First-principles data

A free-standing 2D crystal of ordered InSe₀.₅S₀.₅ (R3m, No. 160) (thickness of 3 layers) was studied in PBE0@PBE (remark: doubtful), where its CBM depth below vacuum equals 4.5 eV.

A sheet of AuBr (P42/ncm) (1 layer) was studied in HSE06@PBE, where its CBM depth below vacuum equals 3.0 eV.

The (110) surface of rock-salt RbBr (Fm-3m) (4.8 Å film) was studied in r²SCAN, where its CBM depth below vacuum equals 1.1 eV.

The (110) surface of B3 AlP (t_film = 11.6 Å) was studied in GGA-PBE, where its CBM depth below vacuum equals 4.5 eV.